a-Ga-Zn-O (cation ratio Ga:Zn = 1:5), O atom (of a hydroxyl; neighbours Zn at 2.01 Å (which has 4 O), Zn at 2.04 Å (4 O), Zn at 2.11 Å (4 O); H at 0.992 Å; 0.99 Å from the defect) at interstitial H (charge -1; as a hydroxyl; nearest metals Zn at 2.4 Å, Ga at 2.4 Å, Zn at 2.5 Å, Zn at 2.7 Å and Zn at 2.7 Å) | HSE06 on r2SCAN geometries (remark: such values missed their lab check; a learned potential made the glass; metals trap two of the electrons, and in HSE06 such forms are almost never as stable as charge +1; includes a lasting rearrangement of the glass; the sign means little, as η is near 1) | quadrupole coupling C_Q of ¹⁷O: 3.76 MHz | field-gradient asymmetry η: 0.84
a-InGaZnO (In:Ga:Zn = 5:1:6), O atom (bonded to 3 In; 3.34 Å from the defect) at two interstitial H from a split H2 (charge 0; as one H on metal and a hydroxyl; the metals nearest to either H are Zn at 1.7 Å, Zn at 1.8 Å, In at 2.7 Å, Zn at 2.7 Å and Zn at 2.7 Å) | LAK on r2SCAN geometries (remark: such values missed their lab check; a learned potential made the glass) | quadrupole coupling C_Q of ¹⁷O: 5.05 MHz
hydroxylated wurtzite ZnO(10-10), with 3.0 terminal OH, 3.0 bridging OH and 3.0 H2O per nm², Mo atom (in ClMoO2; bonded to 2 O and Cl, and to O of the surface) of reacted MoO2Cl2 (split into ClHMoO3 (with OH from the slab, with no bond to the surface) and Cl (on Zn)), coverage 0.75 per nm² | r2SCAN ΔSCF on r2SCAN+rVV10 geometries (remark: its lab check passed, but had no case like this; its calibration, in a metal, may not carry over; other products may be lower; less sure, as electrons probably drifted into a level that the hole pulls down; functionals disagree widely; less sure for a transition metal in a compound) | core-level Mo 3d5/2 binding energy (from the vacuum level of the adsorbate-free surface, calibrated to one measured line): 237.23 eV
Mn substituted on the Co site at the CoSi2 (fluorite) Σ5 (310)[001] symmetric tilt boundary, areal solute density 1.12 atoms/nm² | LDA + Landauer transport (remark: the same calculation in r2SCAN missed its lab check on pure metals' clean boundaries; a lower structure may exist; what a magnetic solute adds depends strongly on the functional; may not be converged) | specific resistance added to the clean boundary's: 0.15 fΩ m² | specific resistance: 2.35 fΩ m² | mean electron reflection probability: 65.6 % | Landauer conductance per area: 0.2791 ×10¹⁵ S/m²
wurtzite GaN (P63mc), Mn on Ga's site next to O on N's site, charge +1, spin 2, about Cs symmetry | DD-PBE0 on HSE06 geometries | net spin on all the Ga atoms: 0.09 electrons | net spin on all the Mn atoms: 3.81 electrons | net spin on all the N atoms: 0.02 electrons | net spin on all the O atoms: 0.08 electrons
4H-carborundum (P63mc), Mg–Si complex (Mg_Si–Si_C), 4H polytype, charge +1, spin 1/2, on the hexagonal site of Si and the quasi-cubic site of C, about Cs symmetry, nucleus: Si with 4 C at 1.88 to 1.89 Å, 5.0 Å from the atom with the most spin, mean of 2 alike | hybrid DFT (HSE06) (remark: this charge is never the stable one; the isotropic part lacks core polarization) | principal ²⁹Si hyperfine value (smallest in size): -11.9 MHz | principal ²⁹Si hyperfine value (middle in size): -12.5 MHz | principal ²⁹Si hyperfine value (largest in size): -19.5 MHz
a-In-Ga-O (cation ratio In:Ga = 3:1), O atom (neighbours Ga at 1.90 Å (which has 6 O), In at 2.11 Å (5 O), In at 2.18 Å (6 O)), quenched, defect-free, sample ID 7, 1 eV broadening applied, energy calibrant: measured ZnO peak | LAK with a full core hole on r2SCAN geometries (remark: such values missed their lab check; a learned potential made the glass) | onset of the O K-edge absorption (where the cross-section reaches 0.25 Mb): 531.54 eV | centroid of the O K-edge absorption (over 528 to 548 eV): 538.33 eV | peak energy of the O K-edge absorption (1st of 3 peaks): 533.7 eV | peak energy of the O K-edge absorption (2nd of 3 peaks): 538.0 eV | peak energy of the O K-edge absorption (3rd of 3 peaks): 540.7 eV
germanium, Ir on a lattice site (Ir_Ge), energetically preferred configuration in each charge state | hybrid DFT (HSE06) | lowest principal value of the elastic dipole (positive if it expands the crystal) (charge 0): -4.5 eV | middle principal value of the elastic dipole (positive if it expands the crystal) (charge 0): -3.6 eV | highest principal value of the elastic dipole (positive if it expands the crystal) (charge 0): 3.3 eV
amorphous HfO2/amorphous In3GaZn2O8 heterostructure, Zn atom (bonded to 4 O at 1.90 to 2.12 Å; 4.0 Å from the defect's centre; 2.1 Å into the amorphous In3GaZn2O8 from the interface) at an O vacancy with added 2 H (charge +4; 0.7 Å into the amorphous HfO2 from the interface) in a stack | PBEsol ΔSCF on HSE06 geometries (remark: atoms' shifts narrowly missed their lab check; one small model of the interface; includes a wider rearrangement of the stack; the passivant doesn't stay bonded at the defect) | core-level Zn 2p binding-energy shift (relative to the mean line inside the amorphous In3GaZn2O8 without the defect): 0.51 eV | initial-state part of the Zn 2p shift (relative to the mean line inside the amorphous In3GaZn2O8 without the defect): 0.54 eV | final-state (screening) part of the Zn 2p shift (relative to the mean line inside the amorphous In3GaZn2O8 without the defect): -0.03 eV
bare GaAs(110), etch step *GaBr + HBr(g) → *GaBr-Br + H (on 1 As), where Br is shared with Ga (HBr splitting its H-Br bond; once the site has reacted with 1 HBr), 1.35 nm² cell | r2SCAN+rVV10 | change in the cell's outward dipole (with the products adsorbed, from the surface before the step): 0.03 e Å
wurtzite Al0.67Sc0.33N alloyed with Y at 16.7% of the cation sites, (0001) film, εxx = εyy = 0%, single SQS cell (Al24Sc16Y8N48), lowest unconstrained switching pathway found, 48 f.u. switched | DFT (r2SCAN) (remark: not checked against measurements) | switching barrier: 44.9 meV per formula unit
Ir in place of one Ta atom 2.2 Å below the Ta(110) surface | rev-vdW-DF2 | height of Ir above the clean surface's top atoms: -2.29 Å | displacement of Ir from the lattice site: 0.04 Å | distance from Ir to the nearest Ta: 2.73 Å | Bader charge of Ir: -1.64 e | largest displacement of a host atom: 0.09 Å
C diffusion along the coincidence interface of Mo(110) with bcc Ta(110), near-coincidence match 9:8, rotated through 19.5°, Ta layer strained in plane by 1.1% and 1.1% | DFT (PBEsol) (remark: the same calculation in r2SCAN missed its lab check; an idealized interface; metastable, as the host can rebuild around the defect; the defect probably lies lower away from the interface; an atom of the conductor has entered the other material) | segregation energy from its most stable site in bulk Mo (negative if bound): -1.13 eV
AlH3 adsorbed on Al/Cu-terminated θ-CuAl2(101) | detailed balance with unit sticking on r2SCAN+rVV10//rev-vdW-DF2 (remark: the same calculation in rev-vdW-DF2 missed its lab check on binding energies) | log10 of the desorption rate constant in s⁻¹ (200 °C): -2.1 | log10 of the desorption rate constant in s⁻¹ (300 °C): 1.1 | log10 of the desorption rate constant in s⁻¹ (400 °C): 3.3
unpassivated Au(111) surface, reaction H2O → OH* + H* (dissociative adsorption), cell cross-section 1.16 nm² parallel to the surface | transition-state theory on rev-vdW-DF2//r2SCAN+rVV10 (remark: r2SCAN+rVV10 missed its lab check on barriers) | log10 of the rate of crossing the barrier in s⁻¹ (from the gas at 1 Torr, per free site, 100 °C): -17.5 | log10 of the rate of crossing the barrier in s⁻¹ (from the gas at 1 Torr, per free site, 200 °C): -13.3 | log10 of the rate of crossing the barrier in s⁻¹ (from the gas at 1 Torr, per free site, 300 °C): -10.5 | log10 of the rate of crossing the barrier in s⁻¹ (from the gas at 1 Torr, per free site, 400 °C): -8.6 | log10 of the rate constant of crossing the barrier in s⁻¹ (from the adsorbed state, 100 °C): -11.0 | log10 of the rate constant of crossing the barrier in s⁻¹ (from the adsorbed state, 200 °C): -6.4
rutile TiO2 with 2 Ti replaced by Al and 1 by Mo in a supercell of 16 formula units, lowest-energy arrangement identified, zero stress, space group Cm (No. 8), axes of the ideal rutile cell with a ≤ b | PBEsol on r2SCAN+rVV10 geometries (remark: not checked against measurements) | mean Born effective charge of Mo along a: 8.36 e | mean Born effective charge of Mo along b: 8.36 e | mean Born effective charge of Mo along c: 7.78 e | mean Born effective charge of O along a: -2.89 e | mean Born effective charge of O along b: -2.89 e | mean Born effective charge of O along c: -3.46 e